Task: estimate the transition-state theory on r²SCAN+rVV10 result for iodoethane adsorbed on amorphous Si<sub>3</sub>N<sub>4</sub> with surface densities of 4.3 NH<sub>2</sub> and 4.3 NH per nm² (1.16 nm² cell) (remark: not checked against measurements; one patch of a glass that a learned potential made; the slab has a lower form).
Answer: k<sub>B</sub> T² d ln k<sub>des</sub>/dT for molecular desorption at 250 °C 0.49 eV, base-10 logarithm of the Arrhenius A factor for non-dissociative desorption in s⁻¹ at 250 °C 16.4, log10 of the rate constant for non-dissociative desorption in s⁻¹ at 150 °C 10.5, log10 of the rate constant for non-dissociative desorption in s⁻¹ at 250 °C 11.7, log10 of the rate constant for non-dissociative desorption in s⁻¹ at 350 °C 12.4 and log10 of the rate constant for non-dissociative desorption in s⁻¹ at 450 °C 12.9

Q: What does transition-state theory on rev-vdW-DF2//r²SCAN+rVV10 give for tricarbonyl(cycloheptatriene)molybdenum adsorbed on SiOCH model surface of methylated a-SiO<sub>2</sub> (2.8 Si-CH<sub>3</sub>/nm², 1.4 OH/nm²) (1.45 nm² cell) (remark: not checked against measurements; one patch of a glass that a learned potential made; the slab may have a lower form)?
A: The k<sub>B</sub> T² d ln k<sub>des</sub>/dT for molecular desorption at 250 °C is 0.61 eV, the log10 of the rate constant for non-dissociative desorption in s⁻¹ at 150 °C is 11.2 and the log10 of the rate constant for non-dissociative desorption in s⁻¹ at 250 °C is 12.6.

Task: estimate the transition-state theory on optB88-vdW//r²SCAN+rVV10 result for tetrakis(tert-butoxo)hafnium adsorbed on a full inhibitor layer of acetic acid (bound by AcOH + OH* → C2H3O2* + H2O; 6.7 per nm²), less one molecule per cell, on amorphous HfO2 with 6.7 OH per nm² (1.19 nm² cell) (remark: not checked against measurements; crowded by its periodic images; one patch of a glass that a learned potential made; with estimated vibrations).
Answer: k<sub>B</sub> T² d ln k<sub>des</sub>/dT for molecular desorption at 250 °C 1.36 eV, log10 of the rate constant for non-dissociative desorption in s⁻¹ at 150 °C 6.0, log10 of the rate constant for non-dissociative desorption in s⁻¹ at 250 °C 9.1 and log10 of the rate constant for non-dissociative desorption in s⁻¹ at 350 °C 11.2

Q: What does transition-state theory on HSE06-D3(BJ)//r²SCAN+rVV10 give for butylphosphonic acid adsorbed on a-TiO<sub>2</sub> with an OH site density of 4.1 sites/nm² (1.46 nm² cell) (remark: not checked against measurements; one patch of a glass that a learned potential made)?
A: The k<sub>B</sub> T² d ln k<sub>des</sub>/dT for molecular desorption at 250 °C is 2.25 eV, the log10 of the rate constant for non-dissociative desorption in s⁻¹ at 150 °C is -5.7, the log10 of the rate constant for non-dissociative desorption in s⁻¹ at 250 °C is -0.5, the log10 of the rate constant for non-dissociative desorption in s⁻¹ at 350 °C is 2.9 and the log10 of the rate constant for non-dissociative desorption in s⁻¹ at 450 °C is 5.4.

Q: What does transition-state theory on HSE06-D3(BJ)//r²SCAN+rVV10 give for MoCl5 adsorbed on a full inhibitor layer of iodoethane (bound by EtI + H* → C2H5* + HI; 4.5 per nm²), less one molecule per cell, on a-Al<sub>2</sub>O<sub>3</sub> with an OH site density of 7.2 sites/nm² (1.11 nm² cell) (remark: not checked against measurements; a better pose may have been missed; one patch of a glass that a learned potential made; the slab has a lower form; with estimated vibrations)?
A: The k<sub>B</sub> T² d ln k<sub>des</sub>/dT for molecular desorption at 400 °C is 0.69 eV, the log10 of the rate constant for non-dissociative desorption in s⁻¹ at 250 °C is 9.9, the log10 of the rate constant for non-dissociative desorption in s⁻¹ at 400 °C is 11.4 and the log10 of the rate constant for non-dissociative desorption in s⁻¹ at 550 °C is 12.3.

Q: What does transition-state theory on optB88-vdW//r²SCAN+rVV10 give for (cyclopentadienyl)tris(dimethylamido)hafnium adsorbed on a full inhibitor layer of CF3COOH (bound by CF3COOH → C2OF3* + O* + ½ H2; 3.4 per nm²) on bare W(110) (1.48 nm² cell) (remark: not checked against measurements; the adsorbed precursor is ionized, so this holds only at about one per cell; with estimated vibrations)?
A: The k<sub>B</sub> T² d ln k<sub>des</sub>/dT for molecular desorption at 250 °C is 1.42 eV, the log10 of the rate constant for non-dissociative desorption in s⁻¹ at 150 °C is 2.2, the log10 of the rate constant for non-dissociative desorption in s⁻¹ at 250 °C is 5.4 and the log10 of the rate constant for non-dissociative desorption in s⁻¹ at 350 °C is 7.6.

Task: estimate the transition-state theory on rev-vdW-DF2//r²SCAN+rVV10 result for pinacolborane adsorbed on bare ruthenium(0001) (1.01 nm² cell) (remark: this method missed its lab check on desorption).
Answer: k<sub>B</sub> T² d ln k<sub>des</sub>/dT for molecular desorption at 250 °C 0.42 eV, log10 of the rate constant for non-dissociative desorption in s⁻¹ at 150 °C 10.9, log10 of the rate constant for non-dissociative desorption in s⁻¹ at 250 °C 11.9, log10 of the rate constant for non-dissociative desorption in s⁻¹ at 350 °C 12.5 and log10 of the rate constant for non-dissociative desorption in s⁻¹ at 450 °C 13.0